DFT results

compound, space group, system, theory, remark, result
reaction Co(tmeda)Cl* → Co(tmeda)* + Cl* on Al/Co-terminated CoAl(110), -, tmeda: tetramethylethylenediamine, RPBE//rev-vdW-DF2, may include the slab's own magnetism; the program warned about an electronic state, "intrinsic activation energy of the surface step, from the adsorbed reactant 0.00 eV"
"H-covered Si(001)-2×1, with its top layer of Ge", -, "reaction H* + H* → H2(g) (recombinative desorption) with one atom from each of two neighbouring top atoms that aren't dimerised (GeH-H and GeH-H), 2.36 nm² cell", r2SCAN+rVV10, this method missed its lab check on barriers; a lower path may exist, Ea 2.23 eV; activation energy of the reverse reaction starting from the adsorbed products 2.32 eV
Al(CH₃)Cl₂ on the (211) surface of rhodium, -, -, detailed balance with unit sticking on rev-vdW-DF2, "this method missed its lab check on binding energies; some starts fell apart, so it may be short-lived", log₁₀ of the desorption rate coefficient in s⁻¹ at 200 °C -11.3; log₁₀ of the desorption rate coefficient in s⁻¹ at 300 °C -6.3; log₁₀ of the desorption rate coefficient in s⁻¹ at 400 °C -2.8
gaseous Zr(iPr)(OMe)3, -, name: isopropyltrimethoxozirconium, ωB97X-D3(BJ), -, zero-point vibrational energy 5.902 eV
Al-doped rutile TiO₂ with 2 Al replacing Ti and 1 O vacancy per 8 formula units, -, "(101) film, biaxial strain ε = +1%, minimum-energy configuration among those sampled, P1", r2SCAN+rVV10, not checked against measurements, deformation energy vs. the unstressed lattice 6.5 meV per formula unit; mean biaxial stress (negative if compressive) 3.2 GPa
atomic hydrogen incorporated interstitially just below the Si-terminated (011) facet of IrSi, -, "axes b < a < c, the most weakly bound atom of an adsorbed layer of 10.2 H atoms/nm² (8 per cell), with the others left on the surface, most stable site 2.15 to 4.3 Å deep", rev-vdW-DF2, "this method missed its lab check on pure metals; a whole plane shifted sideways, so it may depend on the slab's size", energy relative to adsorbed H 1.31 eV
the reaction NiCl2* → NiCl* + Cl* on Al/Ni-terminated NiAl(110), -, -, harmonic transition-state theory on rev-vdW-DF2, this method missed its lab check on barriers, log10 k_fwd (s⁻¹) at 200 °C 9.8; log10 k_fwd (s⁻¹) at 300 °C 10.2; log10 k_fwd (s⁻¹) at 400 °C 10.5; log10 of the backward rate constant in site⁻¹ s⁻¹ at 300 °C and unit coverages 11.5; common logarithm of the reaction probability per molecule striking the surface from the gas at 300 °C 0.0
HfO₂/SiO₂ gate stack on Si₀.₇₅Ge₀.₂₅(001) biaxially strained to Si, -, Si atom (bonded to 4 O at 1.60 to 1.65 Å; 2.5 Å into the amorphous SiO2 from the Si0.75Ge0.25/SiO2 interface at the channel's lower face) in a stack, PBEsol ΔSCF on HSE06 geometries, atoms' shifts narrowly missed their lab check; one small model of the interface; the alloy is an ordered stand-in; the frozen core made Si's shifts 12% too large in test molecules; includes this model's interface dipole, "EB − ⟨EB⟩ for Si 2p (average taken inside the Si₀.₇₅Ge₀.₂₅) 2.91 eV; Si 2p BE shift due to initial-state effects, relative to the average BE inside the Si₀.₇₅Ge₀.₂₅ 1.00 eV; final-state screening component of the Si 2p XPS shift from the mean line in the bulk-like region of the Si₀.₇₅Ge₀.₂₅ 1.91 eV"
amorphous In-Ga-Zn oxide (In:Ga:Zn = 1:2:1), -, "Ga atom (neighbours O at 1.83, 1.84, 1.93, 1.96 and 2.20 Å; nearest metal Ga at 3.01 Å; 2.26 Å from the defect) at interstitial H (charge +1; as a hydroxyl; nearest metals Ga at 2.3 Å, Zn at 2.4 Å, Ga at 2.5 Å, Zn at 2.7 Å and Ga at 2.9 Å)", HSE06 ΔSCF on r2SCAN geometries, "not checked against measurements; a learned potential made the glass; without the cell's charged background, about 0.2 eV higher per unit of positive charge", "EB(Ga 2p) − ⟨EB(Ga 2p, defect-free film)⟩ 0.19 eV"
F on O's site in amorphous In-Ga-Zn oxide (In:Ga:Zn = 5:1:3), -, "at an O site originally bonded to Ga at 1.85 Å, Zn at 1.94 Å, Zn at 1.95 Å, Fermi level at the conduction band minimum, against ½F2 and ½O2", DFT (r2SCAN), a learned potential made the glass; not checked against measurements; one site in one model, "defect formation energy, q = +1 -0.71 eV"
"amorphous Si2N2O with 1.7 NH2, 3.4 OH and 3.4 NH per nm²", -, "reaction N-H* + PH2(tBu) → N-PH2* + isobutane (PH2(tBu) = (tert-butyl)phosphine), 1.18 nm² cell", rev-vdW-DF2//r2SCAN+rVV10, r2SCAN+rVV10 missed its lab check on barriers; its edge-sharing tetrahedra may be unusually reactive; one patch of a glass that a learned potential made; the slab has a lower form, transition-state energy relative to the adsorbed state 3.00 eV; apparent activation energy relative to the separated reactants 2.52 eV
gas-phase reaction SiF3(NHMe) → SiF3 + NHMe, -, -, a collision-limit estimate on ωB97M-V//PBE0-D3(BJ), not checked against measurements, log10 of the upper-bound first-order rate constant (s⁻¹) in the high-pressure limit at 200 °C -33.4; log10 of the upper-bound first-order rate constant (s⁻¹) in the high-pressure limit at 300 °C -24.3; log10 of the upper-bound first-order rate constant (s⁻¹) in the high-pressure limit at 400 °C -17.9
low-density a-InGaZnO₄ (ρ = 5.53 g/cm³), -, "In atom (bonded to 6 O; 3.84 Å from the defect) at an O vacancy (charge 0; the missing O was bonded to 2 Ga and 3 Zn; nearest metals Zn at 1.7 Å, Ga at 1.7 Å, Ga at 2.3 Å, Zn at 2.4 Å and Zn at 2.5 Å)", DFT (r2SCAN), not checked against measurements; a learned potential made the glass; with the core hole its sign may differ, initial-state In 1s core-level shift (CLS) from the mean In binding energy in the defect-free film 0.21 eV; initial-state chemical shift of the In 1s XPS binding energy from the same atom's defect-free value 0.03 eV
"*MoI₃ → *MoI₂ + *I on t-MoSi₂(112) (tetragonal phase, Si-terminated)", -, -, optB88-vdW//rev-vdW-DF2, this method puts whole depositions too far uphill, reaction energy with each species adsorbed separately -0.26 eV
adsorbate-free Mo(110), -, "C atom (in C5MoO5; bonded to O and Mo, and to 3 Mo of the surface; one of 3 alike) of the adsorbed product of the step Mo(CO)6 → Mo(CO)5* + CO*, at a coverage of 0.89/nm²", r2SCAN ΔSCF on r2SCAN+rVV10 geometries, not checked against measurements; the product may have lower forms, "C 1s core-level shift (work function of the adsorbate-free surface added) with respect to C bound to O and Mo in gaseous molybdenum hexacarbonyl -4.20 eV; initial-state part of the C 1s shift (relative to C bonded to O and Mo in gaseous hexacarbonylmolybdenum, after adding the adsorbate-free surface's work function) -0.72 eV; final-state (screening) part of the C 1s shift (relative to C bonded to O and Mo in gaseous hexacarbonylmolybdenum, after adding the adsorbate-free surface's work function) -3.48 eV"
cleavage of the CF₃CH₂–F bond in gas-phase CH₂FCF₃, -, "parent molecule: 1,1,1,2-tetrafluoroethane", r2SCAN-D4//ωB97X-D3(BJ), not checked against measurements, bond dissociation energy (BDE) at 0 K 4.52 eV
"hydroxylated monoclinic HfO₂(1̄11) surface (2.3 terminal OH/nm², 2.3 bridging OH/nm²)", -, "O atom (bonded to C, and to Hf of the surface) of intact adsorbed CF3COOH, at a coverage of 0.76/nm²", HSE06 ΔSCF on r2SCAN+rVV10 geometries, "not checked against measurements; at best metastable, as a reacted form is lower; a bond of the surface opens", "EB(O 1s) − EB(O 1s, O bonded to C in CF₃COOH gas) -3.20 eV"
the transition state in the aqueous cleavage of the Hf-O bond of Hf(OH)3-OZr(OH)3 (a cluster model of doped or mixed HfO2) by water, -, "3 further explicit waters, in pure water, hydrolysis; at this point: Hf-O breaks", B3LYP-D4/C-PCM, -, length of the Hf–O bond to the leaving group 3.112 Å; absolute value of the imaginary frequency 117 1/cm
ring opening of adsorbed cyclo[CCHCH(O)CHCHCH] to CHCHCHCCHCHO* on Ir(111), -, -, harmonic transition-state theory on RPBE//rev-vdW-DF2, -, log10 k_fwd (s⁻¹) at 200 °C 3.9; log10 k_fwd (s⁻¹) at 300 °C 5.6; log10 k_fwd (s⁻¹) at 400 °C 6.8; log10 of the reverse rate constant in s⁻¹ at 300 °C -0.6
"Al-doped m-Hf₀.₅Zr₀.₅O₂ (P21/c), 6.25 cat% Al, with 1.56% compensating O vacancies", -, "εxx = εyy = -1% referred to the polar phase's (001) plane, this phase's own lowest-energy orientation, one SQS realization, Hf₁₅Zr₁₅Al₂O₆₃", DFT (LDA), not checked against measurements, "energy difference from the polar Pca2_1 film, E − E_film(Pca2_1) -26.8 meV per formula unit"
α-cristobalite SiO2(101) with 4.9 single silanols per nm², -, "loss peak (mostly the O-H stretch of OH bonded to Si) in the infrared difference spectrum (after less before, reacting groups only, field normal to the surface, 20 cm-1 line width) of the step O-H* + HfBr4 → O-HfBr3* + HBr, 1.6 nm² cell", r2SCAN+rVV10, such values missed their lab check in r2SCAN+rVV10; the product may have lower forms, wave number (harmonic) 3779 1/cm
gaseous ReF3⁻, -, "quartet, anion of: rhenium trifluoride", ωB97M-V//ωB97X-D3(BJ), -, E(sextet) − E(quartet) 0.41 eV
isolated neutral Fe–Fe atom pair, -, "lowest electronic state found, relative to the separated-atom limit", scalar-relativistic Hartree-Fock, not checked against measurements, interaction energy ΔE_int at 0.6 Å 564.1 eV; interaction energy ΔE_int at 0.7 Å 307.1 eV; interaction energy ΔE_int at 0.8 Å 178.8 eV; interaction energy ΔE_int at 0.9 Å 108.3 eV; interaction energy ΔE_int at 1 Å 67.40 eV; interaction energy ΔE_int at 1.1 Å 44.23 eV
zirconium nitride (ZrN), Fm3̄m, "unsupported (100) film with a thickness of 1.15 nm, made, 5-layer slab", RPBE on rescaled r2SCAN geometries, not checked against measurements, per-atom excess energy E_exc vs. bulk (0 K) 0.155 eV atom⁻¹; surface excess energy based on nominal area at 0 K 1.17 J/m2